Simulation summary

β-TaON (space group P21/c), interstitial Ta by r2SCAN with HSE06 band edges (remark: further charges may be stable) → (5+/4+) defect level above the top of the valence band 1.22 eV, (5+/4+) defect level below the bottom of the conduction band 1.91 eV, (4+/3+) defect level above the top of the valence band 1.56 eV, (4+/3+) defect level below the bottom of the conduction band 1.56 eV, (3+/2+) defect level above the top of the valence band 2.12 eV, (3+/2+) defect level below the bottom of the conduction band 1.01 eV
tetragonal Ag<sub>2</sub>MgSe<sub>4</sub>Sn (space group I-4, tetragonal), (001) surface plane, outermost layer a half layer of AgMg, subsurface 2 Se, from the bulk band edges by HSE06 → E<sub>vac</sub> − E<sub>VBM</sub> 6.52 eV
triclinic F<sub>2</sub>O<sub>7</sub>Te<sub>2</sub>V<sub>2</sub> (space group P-1, triclinic), (010) surface plane, outermost layer O, subsurface F, from the bulk band edges by r2SCAN+U+rVV10 → E<sub>vac</sub> − E<sub>CBM</sub> 4.50 eV
RbGaCr2O8 (space group C2/m), Mg on Ga's site, in equilibrium with the phases into which the crystal would decompose by r2SCAN with HSE06 band edges (remark: further charges may be stable) → formation energy (E<sub>F</sub> = E<sub>g</sub>/2) 0.64 eV